Computed values

| formula | symmetry | method | result |
|---|---|---|---|
| Gd-Y-Ag-In compound GdYAgIn | F-43m | DFT-r2SCAN | mean Gd Bader volume 20.6 Å^3; mean Y Bader volume 18.0 Å^3; mean Ag Bader volume 29.3 Å^3; mean In Bader volume 35.2 Å^3 |
| La5Si2BO13 | Pm | DFT-r2SCAN | mean La Bader volume 18.2 Å^3; mean Si Bader volume 2.7 Å^3; mean B Bader volume 1.3 Å^3; mean O Bader volume 14.5 Å^3 |